Simulation summary

ScCoTiSi2 (space group C2/m), Fe_{Co}, 1/6 substitution by DFT-PBEsol => near-Fermi-level density of states (DOS, window half-width ≈ 0.4 eV) 0.649 states/eV per atom
Ga2AlInSe2S2 (space group Cm) by HSE06+D3(BJ) => calculated energy gap 1.86 eV
Sr3Ca3V4O14 (space group Cmmm) by DFT (r2SCAN) => V/N 11.8 Å³ per atom
TiSnS3Se, 2D form by DFT (LDA) (remark: doubtful) => E_vac − E_CBM 5.75 eV
Au4Ag2Cd3 (space group C2/m) by DFT (LDA) => calculated energy gap 0.00 eV
cubic BaMoO3, Nb_{Ba}, 1/8 substitution by DFT-PBEsol (remark: doubtful: the cell's symmetry or starting geometry may have kept it from a lower structure) => near-Fermi-level density of states (DOS, window half-width ≈ 0.4 eV) 0.476 states/eV per atom
Ba2MgB2S6 (space group C2/m), neutral V_{B}, cell size N_atoms = 33 by hybrid DFT (HSE06) => calculated largest energy gap near the Fermi level 1.967 eV, calculated occupied-unoccupied gap 0.822 eV, net spin magnetisation per cell 1 Bohr magnetons, max. atomic spin moment ms 0.208 Bohr magnetons
clinoenstatite-type MgGeO3, P_{O} (site 2 of 3), 1/24 substitution by SCAN (remark: doubtful: it includes the strain energy of another functional's geometry) => substitutional energy 6.92 eV
InGaAl2N4 (space group P3m1), neutral V_{In} (site 2 of 2), cell size N_atoms = 48 by hybrid DFT (HSE06) => calculated largest energy gap near the Fermi level 0.503 eV, calculated occupied-unoccupied gap 0.412 eV, net spin magnetisation per cell 3 Bohr magnetons, max. atomic spin moment ms 0.667 Bohr magnetons
Hf2Zr4PtAu3Ni2Al6 (space group Cm) by HSEsol => near-Fermi-level density of states (DOS, window half-width ≈ 0.4 eV) 0.349 states/eV per atom, alloy formation enthalpy from the Amm2 parent compounds HfZr2Pt2NiAl3 and HfZr2Au2NiAl3 5.668 meV/atom
Zn2GeO4 (space group I41/amd), Bi_{Ge}, 1/4 substitution by DD-PBE0 (remark: doubtful) => calculated largest energy gap near the Fermi level 0.503 eV, net spin magnetisation per cell 0.500 Bohr magnetons, max. atomic spin moment ms 0.089 Bohr magnetons; vs experimental value: undoped Zn2GeO4 (R-3): band gap 4.68 eV
B20 PdAl, Ir_{Al}, 1/16 substitution by DFT (r2SCAN) => near-Fermi-level density of states (DOS, window half-width ≈ 0.4 eV) 0.358 states/eV per atom